bare Mo(110), ordered monolayer of the alcohol C8H18O (R-OH → RO* + ½ H2, R = octyl), 4.77 molecules per nm², 1 per cell by optB88-vdW on rev-vdW-DF2 geometries (remark: not checked against measurements; noisy by about 0.05 eV) → bare-substrate work function 4.84 eV